Calculated properties

WTi3O8 in No. 12, neutral vacant O site (site 1 of 3), 36-atom supercell / HSE06 / density of states within about 0.4 eV of the Fermi level 0.119 states/eV per atom / spin polarisation near the Fermi level 41.05 % / net spin moment of the cell 2 μB / largest spin moment on one atom 0.556 μB
layered perovskite Sr2RuO4 in No. 139, Bi at the Ru position, 1/5 substitution / r2SCAN / density of states within about 0.4 eV of the Fermi level 0.377 states/eV per atom
YZrN2 in R-3m / BEEF-vdW / density of states within about 0.4 eV of the Fermi level 0.231 states/eV per atom
Pd5CdP in No. 123 / HSE06 / density of states within about 0.4 eV of the Fermi level 0.257 states/eV per atom
CaMgY2 in No. 99, W at the Ca position, 1/8 substitution / optB86b-vdW / density of states within about 0.4 eV of the Fermi level 1.249 states/eV per atom
In4Ga3As2Sb5 in No. 1, neutral Ga antisite on the As site (next to 1 Ga and 5 In), 28-atom supercell / LDA / density of states within about 0.4 eV of the Fermi level 0.506 states/eV per atom
Hf4O in No. 15, Ta at the Hf position (14-fold site), 1/24 substitution / PBEsol / density of states within about 0.4 eV of the Fermi level 0.619 states/eV per atom
EuAg4In8 in No. 12, neutral vacant In site (site 3 of 4), 26-atom supercell / PBEsol / density of states within about 0.4 eV of the Fermi level 0.669 states/eV per atom / spin polarisation near the Fermi level 47.12 % / net spin moment of the cell 13.92 μB / largest spin moment on one atom 6.872 μB